We ran r2SCAN on Sc5Se6 [C2/m, no. 12] and found that its bulk modulus is 74 GPa. When CaBe2Ge2 [P4/nmm, no. 129] is calculated with r2SCAN, the bulk modulus is 80 GPa. When Ti2TcOs [Fm-3m, no. 225] is calculated with r2SCAN, the bulk modulus is 239 GPa. When Zr2Ni6Si [C2/m, no. 12] is calculated with r2SCAN, the bulk modulus is 199 GPa. We ran r2SCAN on Ca7TiIr16O48 [C2/m, no. 12] and found that its bulk modulus is 125 GPa. We ran r2SCAN on Mg3MnNi8 [R3m] and found that its bulk modulus is 143 GPa. When B20 PdGa is calculated with r2SCAN, the bulk modulus is 148 GPa. When Ti4CO [R-3m, no. 166] is calculated with r2SCAN, the bulk modulus is 154 GPa.